Within an optimally tuned hybrid with spin-orbit coupling, SiTeS (P21/c) is found to have a computed band gap of 3.20 eV.